Calculations on a Ga atom (bonded to 4 O; 3.65 Å from the defect) at an O vacancy holding one H (charge +1; as H on metal; the missing O was bonded to 2 In and 2 Zn; nearest metals In at 1.9 Å, In at 2.4 Å, Zn at 2.8 Å, Zn at 2.8 Å and Zn at 3.0 Å) in non-crystalline InGaZnO4 formed by cooling at 270 kelvin per picosecond with r2SCAN (remark: not checked against measurements; a learned potential made the glass; without the cell's charged background, about 0.2 eV higher per unit of positive charge; with the core hole its sign may differ) yield a ΔEB(Ga 1s, initial state) with respect to the pristine-film Ga average of -0.35 eV and an initial-state ΔBE(Ga 1s) vs. the same atom without the defect of 0.13 eV.